First-principles data

rSCAN run on TaVRu₂ in P4/mmm, No. 123, (110) surface, 4.1 Å film (remark: doubtful: it includes the strain energy of another functional's geometry) finished: surface energy σ = 2.67 J m⁻²